First-principles data

LAK on r2SCAN geometries gives a Ga atom (bonded to 4 O; 2.97 Å from the defect) at an O vacancy (charge 0; the missing O was bonded to 2 In and 1 Zn; nearest metals In at 1.8 Å, In at 1.9 Å, Zn at 2.0 Å, Ga at 3.0 Å and Zn at 3.4 Å) in amorphous InGaZnO4 (cooled at 3 K/ps) (remark: such values missed their lab check; a learned potential made the glass) a quadrupole coupling C_Q of ⁷¹Ga of -17.2 MHz.

transition-state theory on optB88-vdW//r2SCAN+rVV10 predicts that H2 adsorbed on methylated amorphous SiO2 (a model of SiOCH), with 2.8 Si-CH3 and 1.4 OH per nm², carrying the product of O-H* + Ru(EtCp)2 → O-Ru(EtCp)* + EtCpH (supercell area of 1.45 nm²) (remark: not checked against measurements; one patch of a glass that a learned potential made; the precursor's own reaction is doubtful; the slab may have a lower form) has a Arrhenius activation energy of molecular desorption (250 °C) of 0.31 eV, a log10 of the rate constant of molecular desorption in s⁻¹ (150 °C) of 11.5, a log10 of the rate constant of molecular desorption in s⁻¹ (250 °C) of 12.2, a log10 of the rate constant of molecular desorption in s⁻¹ (350 °C) of 12.7 and a log10 of the rate constant of molecular desorption in s⁻¹ (450 °C) of 13.1.

r2SCAN ΔSCF on r2SCAN+rVV10 geometries predicts that a Cl atom (in Cl3MoO; bonded to Mo, and to Ir of the surface; Cl-Mo 2.38 Å, Cl-surface Ir 2.42 Å) of reacted MoOCl4 (split into Cl3MoO (on Ir) and Cl (on Ir)) on uncovered (111) face of iridium (adsorbate coverage of 0.98 per nm²) (remark: not checked against measurements; other products may be lower) has a core-level Cl 2p3/2 binding-energy shift (relative to Cl bonded to Mo in gaseous MoOCl4, after adding the adsorbate-free surface's work function) of -1.63 eV, an initial-state part of the Cl 2p3/2 shift (relative to Cl bonded to Mo in gaseous MoOCl4, after adding the adsorbate-free surface's work function) of 0.84 eV and a final-state (screening) part of the Cl 2p3/2 shift (relative to Cl bonded to Mo in gaseous MoOCl4, after adding the adsorbate-free surface's work function) of -2.47 eV.

LAK on r2SCAN geometries gives an O atom (bonded to 1 In, 1 Ga and 1 Zn; 3.88 Å from the defect) at interstitial H (charge +1; as a hydroxyl; nearest metals Ga at 2.5 Å, Zn at 2.5 Å, Zn at 2.5 Å, Zn at 2.6 Å and Zn at 2.9 Å) in amorphous In-Ga-Zn oxide (In:Ga:Zn = 1:1:4) (remark: such values missed their lab check; a learned potential made the glass) a quadrupole coupling C_Q of ¹⁷O of 4.89 MHz.

r2SCAN on HSE06 geometries gives Sn on the Hf site (Sn<sub>Hf</sub>) in baddeleyite-type HfO<sub>2</sub> (charge +1, spin 1/2, about C1 symmetry, nucleus: O with 1 Sn at 2.03 Å and 2 Hf at 2.05 to 2.15 Å, 2.73 Å from the atom with the most spin) (remark: in a test radical the isotropic part was over 25% off the all-electron value) an isotropic ¹⁷O hyperfine coupling a of -5.68 MHz and an axial ¹⁷O hyperfine coupling b (A∥ = a + 2b) of -7.19 MHz.

ωB97M-V/SMD//B3LYP-D4 with 12 explicit outer waters and a learned potential's vibrations predicts that the aqueous conversion of [Co(CO3)(H2O)4] (octahedral, quartet, ligand bound by 2 O) to [Co(CO3)(H2O)5] (octahedral, quartet, ligand bound by 1 O) (balanced by liquid water; ligand, in any protonation state: carbonate) (remark: not checked against measurements; unsure by about 10 kJ/mol) has a standard Gibbs energy change at 25 °C of 15.0 kJ/mol.

HSE gives a substitutional vanadium dopant in c-Si (charge 0, spin 1/2, about D2d symmetry, nucleus: V with 4 Si at 2.45 to 2.46 Å, part of the defect and with the most spin) (remark: transition-metal guests' couplings missed their lab check; the ground state is unsure; sensitive to the k-mesh; the orbital term is left out, and may be large) an isotropic ⁵¹V hyperfine coupling a of -33.5 MHz and an axial ⁵¹V hyperfine coupling b (A∥ = a + 2b) of -72.1 MHz.

HSE06 on r2SCAN+rVV10 geometries predicts that layered hexagonal Ga<sub>0.75</sub>Sc<sub>0.25</sub>N alloyed with Al (50% of the cation sublattice), flat layers imposed (stress-free, Al<sub>24</sub>Sc<sub>12</sub>Ga<sub>12</sub>N<sub>48</sub> SQS supercell, one configuration) (remark: this method missed its lab check) has a computed band gap (counting any defect levels) of 3.29 eV.

r2SCAN+rVV10//rev-vdW-DF2 predicts that the reaction Ru(acac)2(CO)2(g) + 3 N2H4(g) → Ru(s) + 6 HCN(g) + 6 CO(g) + 10 H2(g) (acac: acetylacetonate) (remark: this method missed its lab check, putting depositions too far uphill) has an electronic reaction energy of 17.59 eV, a reaction free energy with each gas at 1 bar (200 °C) of 2.41 eV, a reaction free energy with each gas at 1 bar (300 °C) of -0.14 eV and a reaction free energy with each gas at 1 bar (400 °C) of -2.70 eV.

r2SCAN+rVV10//rev-vdW-DF2 predicts that the dissociation of adsorbed BHCl<sub>2</sub> into adsorbed BCl<sub>2</sub> and H on Mo(111) (remark: the same calculation in rev-vdW-DF2 missed its lab check; further bonds break past the saddle) has an activation barrier from the adsorbed reactant of 0.69 eV and an energy of the transition state relative to the gas-phase reactant of -2.09 eV.

scalar-relativistic r2SCAN gives a system of two uncharged La atoms in free space (lowest-lying electronic state obtained) a highest occupied orbital energy (0.8 Å apart) of -4.50 eV, a highest occupied orbital energy (0.9 Å apart) of -3.67 eV, a highest occupied orbital energy (1 Å apart) of -2.30 eV, a highest occupied orbital energy (1.1 Å apart) of -2.38 eV, a highest occupied orbital energy (1.2 Å apart) of -2.23 eV and a highest occupied orbital energy (1.3 Å apart) of -3.01 eV.

harmonic transition-state theory on r2SCAN+rVV10//rev-vdW-DF2 gives CHCHC(a) → CHCC(a) + H(a) on the Al-terminated (110) face of Al<sub>3</sub>Ti (remark: the same calculation in rev-vdW-DF2 missed its lab check on barriers; the surface itself rearranges; the saddle is mainly another motion than the bond's breaking) a log10 of the forward rate constant in s⁻¹ (200 °C) of -1.0, a log10 of the forward rate constant in s⁻¹ (300 °C) of 1.4, a log10 of the forward rate constant in s⁻¹ (400 °C) of 3.2 and a log10 of the backward rate constant in s⁻¹ (300 °C, per site at unit coverages) of 2.6.

GGA-PBEsol gives the band of the antisymmetric N-H stretch of weakly hydrogen-bonded NH2 bonded to Hf and Si (one mode per cell) at the reacting site after the step N-HfCl3* + NH3 → N-HfCl2(NH2)* + HCl (earlier: HfCl4 binds at N-H and loses Cl as HCl) on β-phase Si<sub>3</sub>N<sub>4</sub> (0001) surface with areal densities of 6.0 NH<sub>2</sub>/nm² and 6.0 NH/nm² (simulation cell of 1.5 nm²) (remark: not checked against measurements; the product may have lower forms; rough, from few k-points) an infrared intensity (per cell, summed over both in-plane directions) of 100 km/mol.